DFT results

Q: What does r2SCAN+rVV10 give for X1-La2SiO5(010) grown on rhombohedral KSmS2(10-14)?
A: The ideal work of separation (W_sep) is 0.784 J m-2, the shortest distance across the interface is 2.22 Å and the interfacial dipole energy is -0.221 eV.